DFT results

formula	symmetry	method	remark	lowest optical phonon at the zone centre (negative if imaginary) [cm⁻¹]
BaBePH	#156	DFT-PBEsol	-	173.4
CaMn$_4$Ge$_6$	#121	DFT (r2SCAN)	doubtful	28.98